DFT results

Im-3m Nb(110)/Cmcm BaZnOS(010) interface; r2SCAN+rVV10; shortest nearest-neighbor distance across the interface: 2.42 Å; interface dipole: 1.35 eV
Heusler Fe2MnGe(110) slab; r2SCAN; work function φ: 4.58 eV
Ba3Ta2O8 (space group R-3m); DD-r2SCANH with spin-orbit coupling; calculated band gap Eg: 7.51 eV
P63/mmc Mo2GaC(0001)/I-42d CuAlTe2(103) interface; r2SCAN+rVV10; shortest nearest-neighbor distance across the interface: 2.55 Å; interface dipole: -0.511 eV
Fm-3m Cs2PtCl6(110)/F-43m InP(110) interface; r2SCAN+rVV10; W_sep: 0.342 J m⁻²; shortest nearest-neighbor distance across the interface: 2.09 Å; interface dipole: 0.542 eV
I4/mmm Bi2O2Se(103) on top of P-3m1 CaMg2As2(0001); r2SCAN+rVV10 with HSE06 band edges; valence band offset ΔEv (positive if lower in CaMg2As2): -1.23 eV; conduction band offset ΔEc (positive if lower in CaMg2As2): -2.13 eV
F-43m SiC(111)B on top of P63/mmc MoTe2(0001); r2SCAN+rVV10 with HSE06 band edges; valence band offset ΔEv (positive if lower in MoTe2): -0.0564 eV; conduction band offset ΔEc (positive if lower in MoTe2): 0.959 eV
P63/mmc WS2(0001) on top of R3m InSe(0001); r2SCAN+rVV10 with HSE06 band edges; valence band offset ΔEv (positive if lower in InSe): 0.421 eV; conduction band offset ΔEc (positive if lower in InSe): 0.801 eV
I4/mmm In(001)/C2/m Ni3Sn4(100) interface; r2SCAN+rVV10; shortest nearest-neighbor distance across the interface: 2.51 Å
R3m InGaZnO4(11-20) contacted by Imm2 Cu2SnTe3(010); r2SCAN+rVV10 with HSE06 band edges (remark: this method failed a lab check: a barrier's change between two metals on one substrate); electron barrier height: 0.374 eV; hole barrier height: 2.61 eV
Fm-3m PbTe(110) on top of C2/c Y2SiO5(20-1), lattice match 3; r2SCAN+rVV10 with HSE06 band edges; valence band offset ΔEv (positive if lower in Y2SiO5): 3.62 eV; conduction band offset ΔEc (positive if lower in Y2SiO5): -2.56 eV
Fd-3m C(100)/Fm-3m RbCl(100) interface; r2SCAN+rVV10; shortest nearest-neighbor distance across the interface: 3.16 Å